DFT results

bare Al(111), surface Al atom (bonded to 9 Al, and to Pt of the adsorbate; level with the adsorbate-free surface's top heavy atom) beside reacted Pt(MeCp)Me3 (split into C3H9Pt (on Al) and C6H7 (on Al)), coverage 0.91 per nm² by RPBE ΔSCF on r²SCAN+rVV10 geometries (remark: its lab check passed, but had no case like this; other products may be lower) → Al 2p3/2 core-level binding energy (CLBE, Fermi-level reference, aligned to one measured peak) 72.73 eV, Al 2p3/2 core-level shift with respect to the substrate line 0.09 eV